| compound | space group | system | functional | remark | result |
|---|---|---|---|---|---|
| zincblende Ge0.5Si0.5 | F-43m | Mg_{Ge}, ordered model, q = -2, n_def = 1×10²⁰ cm⁻³, without phonon-carrier scattering | r2SCAN + T-matrix and Boltzmann transport | this method missed its lab check on dopants that give free carriers; the change in the bonds probably reaches beyond the atoms calculated; the real, disordered material conducts heat much less well | lattice thermal conductivity at room temperature with defect scattering from the mass difference only 90.9 W/mK; phonon thermal conductivity at room temperature with defect-induced force-constant changes but no mass difference 50.0 W/mK |
| wurtzite AlN with In on 8.33% of the cation sites | - | (0001) film at +3% biaxial strain, one quasi-random Al44In4N48 cell, single domain | DFT-LDA | the same calculation in r2SCAN+rVV10 missed its lab check | d33,f along the film normal 7.95 pm/V |
| P at the Σ7 [0001] symmetric tilt grain boundary with (21-30) boundary plane in hcp Ru | - | solute in place of Ru, solute density per area 3.28 nm⁻² | LAK + Landauer transport | the same calculation in r2SCAN missed its lab check on pure metals' clean boundaries; the solute changed the boundary's structure; may not be converged | solute-induced increase in specific grain boundary resistance 0.265 fΩ m²; resistance-area product 0.843 fΩ m²; average electron reflection coefficient 55.3 %; Landauer conductance divided by cross-sectional area 0.6555 ×10¹⁵ S/m² |
| elementary step Ta(HF)(NH)F4(ad) → Ta(NH)F4(ad) + HF(ad) on ε-TaN(10-11) terminated by N atoms | - | - | r2SCAN+rVV10//rev-vdW-DF2 | the same calculation in rev-vdW-DF2 missed its lab check; a bond is so stretched that an adsorbate may be little more than its pieces; freeing the products takes more than this barrier; no saddle was found on the path; a reactant or product has no intact minimum | energy of the highest point on the proposed path relative to the adsorbed reactant 0.10 eV |
| hydroxylated α-cristobalite SiO2(101) surface with a single-silanol density of 4.9 OH/nm² | - | etch step (*O)2SiF2 + HF(g) → (*O)SiF3 + *OH (HF breaking the Si-O back bond, with a neighbouring group of the surface as the proton's relay; once the site has reacted with 1 HF), 1.63 nm² slab cell | HSE06-D3(BJ)//r2SCAN+rVV10 | not checked against measurements | E_ads before reaction (negative = bound) -0.55 eV; E(product) − E(separated reactants) -0.38 eV |
| sinoite (disilicon dinitride oxide) | - | O_{N}–H_{i} center, charge +1, spin 1/2, about C1 symmetry, nucleus: N with 3 Si at 1.72 to 1.73 Å, 2.52 Å from the atom with the most spin | HSE06 hybrid DFT | this charge is never the stable one | isotropic part of the nitrogen-14 hyperfine tensor 6.40 MHz; b(¹⁴N) in A∥ = a + 2b 2.05 MHz; ¹⁴N nuclear quadrupole coupling constant -2.20 MHz; quadrupolar asymmetry parameter ηQ 0.05; integrated spin magnetization in the atom's Voronoi volume 0.033 electrons; Ns↑ − Ns↓ in the atom's PAW sphere 0.003 electrons |
| In-Ga-Zn oxide (amorphous, 5:1:6 metal atomic ratio) | - | Zn atom (neighbours O at 1.90, 2.01, 2.02 and 2.05 Å; H at 1.71 Å; nearest metal Zn at 2.88 Å; 1.71 Å from the defect) at an O vacancy holding two H (charge +1; as two H on metals; the missing O was bonded to 2 In and 1 Ga; nearest metals Ga at 1.7 Å, In at 2.1 Å, Zn at 3.1 Å, In at 3.3 Å and Zn at 3.3 Å) | HSE06 on r2SCAN geometries | a learned potential made the glass; the structure isn't a minimum in HSE06; this form is never the stable one in HSE06 | Ns↑ − Ns↓ in the atom's PAW sphere -0.013 electrons; p-orbital spin population in the atom's PAW sphere 0.009 electrons; d component of the site-projected spin magnetisation (PAW sphere) 0.083 electrons |
| diamond cubic Si | Fd-3m | Zn on Si's site, in its lowest form at each charge | DD-r2SCAN | the spin is unsure | lowest eigenvalue of the elastic dipole tensor in charge state 0 (positive for lattice expansion) -1.1 eV; second-largest principal component of the elastic dipole tensor for charge state 0 (positive if the defect expands the lattice) -1.1 eV; largest principal value of the elastic dipole tensor in charge state 0 (positive for lattice expansion) 7.0 eV |